1. Pb2GeBr6 (P-31m, no. 162), Sn on the Pb site, 1 in every 6 substituted: r2SCAN+rVV10 unit-cell parameter a 7.353 Å, c lattice constant 6.370 Å, average nearest-neighbor distance at the 6-coordinate dopant site 2.992 Å, lattice volume change on a per-atom basis -0.427 %
2. Pd3AgTe (P21/m, no. 11): OFR2 mean density of states in a window of roughly ±0.2 eV centred on E_F 0.383 states/eV per atom
3. Mo6CoPt (P4/mmm, no. 123), neutral interstitial C atom, supercell size: 32 atoms, reference: pure elements: optB88-vdW (remark: doubtful: it includes the strain energy of another functional's geometry) E_form -0.4 eV
4. Ti2Ir6B (Fm-3m, no. 225), neutral missing Ir atom, supercell size: 36 atoms, reference: pure elements: PBEsol (remark: doubtful) E_form 2.2 eV
5. ScHf4N5 (C2/m, no. 12), O on the N site (site 1 of 3), 1 in every 15 substituted: HSE06 substitutional energy -0.8 eV
6. MoMnGaC (P-3m1, no. 164): r2SCAN unit-cell parameter a 2.973 Å, c lattice constant 12.81 Å, volumetric mass density 7.879 g/cc, avg. NN distance r_NN 2.206 Å, min. internuclear distance 1.996 Å
7. TiRh4Zn2Al (P4/mmm, no. 123), Ta on the Ti site, 1 in every 4 substituted: r2SCAN+SOC mean density of states in a window of roughly ±0.4 eV centred on E_F 0.215 states/eV per atom
8. (11-20)-oriented InGa2AlP4 surface (P3m1, no. 156), 7.8 Å thin film: HSE06 specific surface energy 0.7 J/m^2
9. Cu2ZnSnSSe3 (P1, no. 1), P on the S site, 1 in every 4 substituted: SCAN+rVV10 (remark: doubtful: it includes the strain energy of another functional's geometry) substitutional energy 1.2 eV
10. Mg6S5Se (C2/m), As substituting for S (site 2 of 3), 1 in 20: BEEF-vdW calculated largest spacing between adjacent energy levels near the Fermi level 1.731 eV, calculated energy separation between the highest filled and lowest empty states 0.046 eV
11. Cd2In3AlO8 (R-3m, no. 166), Sn on the In site, 1 in every 6 substituted: r2SCAN unit-cell parameter a 6.453 Å, c lattice constant 15.20 Å, average nearest-neighbor distance at the 6-coordinate dopant site 2.094 Å, lattice volume change on a per-atom basis 0.651 %
12. Ga2AlAsTeS2 (Cm, no. 8): MACE-MPA-0 (machine-learned potential) polycrystalline transverse sound velocity 2.361 km s⁻¹, θ_D from the mean sound velocity 268.3 K